First-principles data

trigonal Fe2RuSr3O9 (P-3m1) ((11-20) biaxial strain, ε∥ = +1%, ε⊥ = 0) was studied in HSE06 hybrid DFT, where its calculated band gap Eg equals 0.00 eV.
Ag2MoBr6 (R-3) (-0.5% uniaxial strain along [11-20]) was studied in rev-vdW-DF2, where its net spin moment equals 0.22 μB per atom.
Within SevenNet-0 (machine-learned potential), Y4SiO8 (C2/m) is found to have a formation energy of -3.22 eV/atom.
orthorhombic HgCu2SiTe4 (Pmn2_1) was studied in r2SCAN meta-GGA, where its directionally averaged hole effective mass (harmonic mean) equals 0.195 m0.
monoclinic NbTlOBr4 (C2) (+1.6% biaxial strain parallel to (010)) was studied in rev-vdW-DF2, where its cell volume per atom equals 27.9 A^3/atom.
hexagonal Au2Ba (P6/mmm) was studied in r2SCAN meta-GGA, where its calculated band gap Eg equals 0.00 eV.
tetragonal Sb4GaAs5 (I-4) (lattice fixed to that of In4GaAs5) was studied in DFT (PBEsol), where its D(E) averaged from about 0.2 eV below to about 0.2 eV above EF equals 0.513 states/eV per atom.
Within r2SCAN meta-GGA, hanawaltite (Hg7O3Cl2) ((001) biaxial strain, ε∥ = +2%, ε⊥ = 0) is found to have an E(ε) − E(0) of 6.360 meV atom⁻¹ and a direction-averaged in-plane stress σip (positive for tension) of 2.131 GPa.
monoclinic C8H4Cl2N2 (C2/c) (P = 4 GPa) was studied in r2SCAN+D3(BJ), where its directionally averaged hole effective mass (harmonic mean) equals 1.291 m0.
monoclinic BaSiSb2O8 (C2/m) was studied in DFT-LDA (remark: doubtful: it includes the strain energy of another functional's geometry), where its formation energy equals -2.10 eV/atom.
tetragonal PtMoTi2 (P4/mmm) was studied in r2SCAN meta-GGA, where its cell volume per atom equals 15.6 A^3/atom.
Within r2SCAN meta-GGA, In2Sc3N5 (R3m) (on the lattice of In2Ga3N5) is found to have a mean distance to the closest neighbouring atom of 2.032 Å and an average of the 4 shortest interatomic distances from the Sc site of 2.025 Å.